First-principles data

HSEsol run on LuVO3 perovskite, (100) surface, film 5.5 angstroms in thickness (remark: doubtful: this k-mesh is coarse for a metal) finished: EA = 2.60 eV